DFT results

ScRhPtPd (Pmmm) by r²SCAN+SOC → heat of formation -0.85 eV atom⁻¹
V3S5Se (P3m1, No. 156) by r²SCAN+D3(BJ) → heat of formation -1.06 eV atom⁻¹
Ge3La2S6 (R3m, No. 160) by DFT (LDA) (remark: doubtful: it includes the strain energy of another functional's geometry) → heat of formation -1.00 eV atom⁻¹
TiTaWC3 (P-6, No. 174) by DFT-HSE06 → heat of formation -0.14 eV atom⁻¹
ZnFeMn2 (P4/mmm, No. 123) by DFT-r2SCAN (remark: doubtful: it relaxed to a cell whose proportions differ from the given one's by over 8%) → heat of formation 0.01 eV atom⁻¹
Zr4Fe2Pd2Bi3Sb (C2) by DFT-HSE06 → heat of formation -0.44 eV atom⁻¹
TaTiAl (P4/nmm, No. 129) by SG4 → heat of formation -0.12 eV atom⁻¹
ReLi2Cl6 (R-3, No. 148) by rVV10 → heat of formation -1.38 eV atom⁻¹
CuLaMgP2 (P3m1, No. 156) by DFT (LDA) → heat of formation -0.93 eV atom⁻¹
Cd2Hg2SeTe3 (P3m1) by WC (remark: doubtful: it includes the strain energy of another functional's geometry) → heat of formation -0.26 eV atom⁻¹
SnCu2BeSe2S2 (C2, No. 5) by DFT (LDA) → heat of formation -0.51 eV atom⁻¹
SrBaGe4P4 (P2/m, No. 10) by rVV10 → heat of formation -0.45 eV atom⁻¹
WCu3As2 (P-4m2, No. 115) by MS-B86bl → heat of formation 0.10 eV atom⁻¹
Al8RhTi2 (P4/mmm, No. 123) by DFT-PBEsol → heat of formation -0.48 eV atom⁻¹
V2TiC2 (R-3m, No. 166) by TPSS → heat of formation -0.73 eV atom⁻¹
GaZnPtRh (Pmmm, No. 47) by r²SCAN+D3(BJ)-ATM → heat of formation -0.66 eV atom⁻¹
AlRhRuMo5 (Pmm2, No. 25) by PET-OMat-S (machine-learned potential) → heat of formation -0.14 eV atom⁻¹
LaRuIrP2 (I-4m2) by DFT-HSE06 → heat of formation -1.21 eV atom⁻¹
ZnMo4GeC2 (P-6m2, No. 187) by DFT-HSE06 (remark: doubtful: it includes the strain energy of another functional's geometry) → heat of formation -0.05 eV atom⁻¹
Sr2Au2PAs (P-6m2) by rMS-RPBEl → heat of formation -0.94 eV atom⁻¹
Mn3HfP2 (I4mm, No. 107) by DFT-HSE06 (remark: doubtful) → heat of formation -0.58 eV atom⁻¹
SnIn2Au (I-4m2, No. 119) by DFT-HSE06 (remark: doubtful: it includes the strain energy of another functional's geometry) → heat of formation 0.05 eV atom⁻¹
PbGe5Si2 (Pmm2, No. 25) by SCAN (remark: doubtful: it includes the strain energy of another functional's geometry) → heat of formation 0.13 eV atom⁻¹
YAuO2 (P63/mmc) by DFT-PBEsol → heat of formation -2.31 eV atom⁻¹
AuRb2Br (R-3m, No. 166) by RPA@r²SCAN → heat of formation -1.19 eV atom⁻¹
Fr2AsP2 (Fmmm, No. 69) by PET-MAD-S 1.6 (machine-learned potential) → heat of formation -0.52 eV atom⁻¹
GaB4As5 (Cm, No. 8) by DFT-PBEsol → heat of formation 0.01 eV atom⁻¹
Al2MgSe4 (Cccm, No. 66) by MACE-MPA-0 (machine-learned potential) → heat of formation -0.86 eV atom⁻¹
Cd3MgAt8 (I-42m, No. 121) by rVV10 → heat of formation -0.68 eV atom⁻¹
Mg2SrAs2 (I4/mmm, No. 139) by PET-MAD-S 1.6 (machine-learned potential) → heat of formation -1.04 eV atom⁻¹
Sc2S2Te (Immm, No. 71) by LAK (remark: doubtful: it includes the strain energy of another functional's geometry) → heat of formation -1.87 eV atom⁻¹
Be4CdZn3Se8 (P3m1) by DFT (LDA) (remark: doubtful: it includes the strain energy of another functional's geometry) → heat of formation -0.65 eV atom⁻¹